Calculated properties

Ga2B4P5O20(PO4) (#81) by DFT (r2SCAN) → atomic volume 11.6 Å³ per atom
Au3Cd (I4/mmm) by DFT (r2SCAN) → room-temperature resistivity 5.6 μΩ·cm
Ca3Cu2O4Br2 (I4/mmm) by DFT (r2SCAN) → r2SCAN plasma frequency anisotropy ωp,max − ωp,min 3.60 eV
MgAu2Al2 (P-3m1) by DFT (r2SCAN) → crystallographic density Dx 8.64 g/cc, density of states at the Fermi level 0.158 per eV per atom
NbSCl (R3m) by r²SCAN+D4 → electron band mass 1.00 m0
ScGa2O3(BO3) (#11) by DFT-PBEsol → crystallographic density Dx 4.39 g/cc
MgTeO4 (#65) by r²SCAN+rVV10 → maximum eigenvalue of the hole effective-mass tensor 2.19 m0, vertical energy spacing from the valence band edge to the next band below 0.75 eV, minimum same-k energy spacing from the lowest conduction band to the next near the conduction band minimum 2.53 eV, closest approach in energy of the top valence band to the next lower band around the VBM 0.68 eV, energy separation between the CBM and the opposite-spin conduction band edge 0.00 eV, splitting between the spin-up and spin-down valence band maxima 0.00 eV
BaAsS3 (#14) by DFT (r2SCAN) → enthalpy of formation -1.17 eV per atom